crystal & symmetry & system & theory & remark & ΔE$_{sub}$ [eV] \\
\hline
SrCa2Mg9 & R-3m & Eu substituting for Ca, 1 in 8 & PET-OMat-S (machine-learned potential) & - & -0.03 \\
FeSi-type RuSi & P2$_{1}$3 & $\mathrm{Br_{Ru}}$ center, 1/16 substitution & hybrid DFT (HSE06) & doubtful: it includes the strain energy of another functional's geometry & 7.33 \\